First-principles data

We ran r²SCAN+rVV10 on Ba2Ca2Sb2O in I4/mmm and found that its C11 is 87.3 GPa, its C12 is 34.8 GPa, its C13 is 21.4 GPa, its C33 is 80.0 GPa, its C44 is 21.3 GPa and its C66 is 55.2 GPa.
We ran r2SCAN meta-GGA on Mg6MnN5 in P63/mcm (remark: elastically unstable) and found that its C11 is 190 GPa, its C12 is 107 GPa, its C13 is 37.0 GPa, its C33 is 247 GPa and its C44 is -17.2 GPa.
When inverse spinel NiAl2O4 in Imma is calculated with r²SCAN+U, the C11 is 368 GPa, the C12 is 105 GPa, the C13 is 141 GPa, the C22 is 389 GPa, the C23 is 191 GPa and the C33 is 259 GPa.
When Sr2CaAl2Sb4 in C2/m is calculated with r²SCAN+rVV10, the C46 is -1.8 GPa.
When Ba4O3F2 in C2/m is calculated with r2SCAN meta-GGA, the C44 is 13.7 GPa, the C55 is 15.6 GPa, the C66 is 21.9 GPa, the C15 is -4.4 GPa, the C25 is -4.1 GPa and the C35 is -3.9 GPa.
When BaSrAg3 in Cmcm is calculated with r2SCAN meta-GGA, the C11 is 41.5 GPa, the C12 is 22.8 GPa, the C13 is 24.0 GPa, the C22 is 54.0 GPa, the C23 is 30.0 GPa and the C33 is 58.0 GPa.
When YScMn2Si2 in P4mm is calculated with r2SCAN meta-GGA, the C11 is 161 GPa, the C12 is 43.6 GPa, the C13 is 55.8 GPa, the C33 is 169 GPa, the C44 is 64.6 GPa and the C66 is 83.9 GPa.
When LaAu3Al7 in R-3c is calculated with r2SCAN meta-GGA, the C11 is 181 GPa, the C12 is 73.2 GPa, the C13 is 53.8 GPa, the C33 is 247 GPa, the C44 is 81.4 GPa and the C14 is -1.9 GPa.